Computed values

Ge2SnSi3C6 in P1, no. 1 by r²SCAN (remark: doubtful: the cell and its end members may not have kept one structure) → energy of mixing from GeSi2C3 and GeSn2C3 in the Cm structure 72.47 meV/atom
GeSnSiC3 in P1 by GGA-PBEsol (remark: doubtful: the cell and its end members may not have kept one structure) → energy of mixing from GeSi2C3 and GeSn2C3 in the Cm structure 60.73 meV/atom